compound  theory  threshold voltage V_th [V]  log₁₀ of the leakage current density through the gate stack [A/cm²]  areal carrier density in the channel [10¹²/cm²]  effective WF [eV]  work of separation [J/m²]
TiN/HfO2/SiO2 (t_HfO2 = 2.61 nm, t_SiO2 = 0.4 nm, O plane with 2 N, contact plane with 4 Ir)  Ours   (PBE)  0.418  -6.48  4.64  4.62  4.05